Computed values

Q: What does r2SCAN+U+rVV10 give for Cs2KCr2Cl7 [I4/mmm]?
A: The nearest neighbours (Cr–Cl) is 2.45 Å, the nearest neighbours (K–Cl) is 3.43 Å and the nearest neighbours (Cs–Cl) is 3.47 Å.

Task: estimate the DFT (r2SCAN) result for ordered LiTiNiGa0.5Al0.5 [P-4m2, tetragonal].
Answer: nearest neighbours (Li–Ga) 2.53 Å, nearest neighbours (Li–Ti) 2.53 Å, nearest neighbours (Ni–Al) 2.54 Å and nearest neighbours (Ti–Ni) 2.54 Å

Q: What does DFT (r2SCAN) give for Y3MgIr3Zn2 [Amm2, orthorhombic]?
A: The nearest neighbours (Ir–Zn) is 2.62 Å, the nearest neighbours (Mg–Ir) is 2.66 Å and the nearest neighbours (Y–Ir) is 2.79 Å.

Q: What does DFT (r2SCAN) give for Nb3MoRu [Cmcm]?
A: The nearest neighbours (Nb–Ru) is 2.74 Å and the nearest neighbours (Nb–Mo) is 2.75 Å.